DFT results

Within r2SCAN meta-GGA, substitutional Re on the Os site in Li4OsH6 (R-3c) (1/4 substitution) is found to have a net spin moment of the cell of 1 μB. Within PBEsol+D3(BJ), a neutral Bi monovacancy in Ca2BiO4 (Fd-3m) (56-atom host supercell, chemical potentials taken from the elemental phases) (remark: doubtful: it includes the strain energy of another functional's geometry) is found to have a formation energy of 6.95 eV. Within r2SCAN+rVV10, Cd5S4Se (I-4) is found to have a formation energy of -0.81 eV per atom. MnSn(10-10) surface (P6/mmm) (film 16.9 angstroms in thickness) was studied in PET-OMat-S (machine-learned potential), where its surface energy equals 1.03 J/m².